| formula | space group | method | electronic density of states near the Fermi level (within about 0.4 eV) [states/eV per atom] |
|---|---|---|---|
| Al5W | #182 | SCAN | 0.172 |